First-principles data

Task: estimate the r2SCAN result for As_Al at the (0001) I2 stacking fault in hexagonal AlN (P63mc, no. 186) (net charge 0 e).
Answer: Bader charge on As at the site closest to the fault plane 1.27 e, nearest-neighbour distance of As at the site closest to the fault plane 1.942 Å, QTAIM charge of As at a site remote from the fault 1.31 e, nearest-neighbor distance of As far from the fault 1.944 Å and ΔV_rel at a site remote from the fault plane 7.4 Å³

Task: estimate the r2SCAN result for the N_i defect in cubic GaAs (charge +1, atom: As with 1 N at 1.90 Å and 3 Ga at 2.45 to 2.64 Å, 1.9 Å from the defect).
Answer: ground-state q_Bader(As) 0.02 e and defect-induced change in the Bader charge on arsenic 0.69 e

Q: What does r²SCAN on r²SCAN+rVV10 geometries give for an As atom (bonded to 3 C) of gaseous trimethylarsine (AsMe3) (isolated, in vacuum)?
A: The ground-state partial charge on As from Bader analysis is 0.82 e and the Bader charge on As in the core-hole state, including the charge of the hole is 0.64 e.

Task: estimate the r2SCAN result for the As_O defect in baddeleyite-type HfO2 (charge -1, on the O site with 3 Hf at 2.04 to 2.14 Å, atom: As with 5 Hf at 2.43 to 3.07 Å and 8 O at 2.73 to 3.07 Å, part of the defect).
Answer: ground-state q_Bader(As) -1.24 e

Task: estimate the r2SCAN result for As on Zn's site in wurtzite ZnO (P63mc) (charge +1, atom: As with 3 O at 1.84 Å, part of the defect).
Answer: ground-state q_Bader(As) 1.68 e

Q: What does r2SCAN give for the As_N–P_N complex in α-GaN (charge +2, atom: As with 4 Ga at 2.31 to 2.52 Å and 1 P at 2.46 Å, part of the defect)?
A: The ground-state q_Bader(As) is -0.63 e.

Task: estimate the r2SCAN result for the O_As defect in zincblende AlAs (charge +1, atom: As with 4 Al at 2.39 to 2.49 Å, 4.6 Å from the defect).
Answer: ground-state q_Bader(As) -1.99 e and defect-induced change in the Bader charge on arsenic 0.00 e

Q: What does r²SCAN (VASP) give for As replacing Au at the coherent twin interface with (111) twin plane in cubic Au (Fm-3m, no. 225)?
A: The Bader charge on As at the site closest to the fault plane is 0.2 e, the d_min(As–Au) at the site closest to the fault plane is 2.929 Å, the As off-site displacement (site nearest the fault plane) is 0.00 Å, the QTAIM charge of As at a site remote from the fault is 0.2 e, the minimum As–Au distance far from the fault plane is 2.923 Å and the distance of the As atom from its ideal site in the bulk-like region far from the fault is 0.00 Å.

Q: What does r2SCAN give for As_B at the ISF on the (111) plane in cubic BN (F-43m, no. 216) (net charge 0 e)?
A: The Bader charge on As at the site closest to the fault plane is 1.57 e, the nearest-neighbour distance of As at the site closest to the fault plane is 1.84 Å, the QTAIM charge of As at a site remote from the fault is 1.61 e, the nearest-neighbor distance of As far from the fault is 1.812 Å and the ΔV_rel at a site remote from the fault plane is 12.2 Å³.